Simulation summary

tetragonal InPS4 (I-4) by optB88-vdW -> electron effective mass 0.35 m_0
Ba2CoTaO6 (P4/mmm), at 12 GPa by GGA-PBEsol -> calculated bandgap energy 0.0 eV
tetragonal Co6FeMn (P4/mmm) by GGA-PBEsol (remark: doubtful: it includes the strain energy of another functional's geometry) -> formation energy per atom 0.1 eV atom⁻¹
orthorhombic Pd2GeIn (C222), P = 7.5 GPa by PET-MAD-S 1.6 (machine-learned potential) -> mean atomic volume 16 Å3/atom